Calculated properties

We ran r2SCAN+rVV10 on an isolated slab with 6 metal-atom layers built from bulk P21/c Hf<sub>0.5</sub>Zr<sub>0.5</sub>O<sub>2</sub> in the (-111) orientation (Hf and Zr in alternate planes, bare, doped with 2 Y for Hf and 1 O vacancy per 44 Å² cell, dopants in the outermost cation layer) (remark: not checked against measurements) and found that its solution energy (taking up bixbyite Y2O3 and giving off monoclinic HfO2) is -0.374 eV per Y and its change on doping in the vacuum-level step (face near the dopants minus far face) is -1.11 eV.
We ran r2SCAN on r2SCAN+rVV10 geometries on a free-standing HfO<sub>2</sub> slab (parent phase: tetragonal P42/nmc, orientation: (101), cation layers: 6) (Miller indices referred to a 3.6 × 3.6 × 5.2 Å cell, clean surfaces, 2 Y substituting for Hf and 1 O vacancy per 45 Å² cell, dopants in the central layers) (remark: not checked against measurements; the doped film is only metastable) and found that its solution energy (taking up bixbyite Y2O3 and giving off monoclinic HfO2) is -0.202 eV per Y and its magnitude of the change on doping in the vacuum-level step is 0.42 eV.